Computed values

O13 Sr2 Ti6 (space group C2/m, no. 12) / r2SCAN+U / elastic constant (C46) 11.9 GPa
CeZn3 (space group Pnma) / r²SCAN / elastic constant (C44) 22.7 GPa / elastic constant (C55) 32.5 GPa / elastic constant (C66) 32.3 GPa
Ag2 In5 Sr1 (space group Immm, no. 71) / r²SCAN / elastic constant (C44) 19.3 GPa / elastic constant (C55) 20.4 GPa / elastic constant (C66) 24.4 GPa
La2RuPt3Al4 (space group P-4m2) / r²SCAN / elastic constant (C11) 177 GPa / elastic constant (C12) 109 GPa / elastic constant (C13) 96.9 GPa / elastic constant (C33) 177 GPa / elastic constant (C44) 41.5 GPa / elastic constant (C66) 39.8 GPa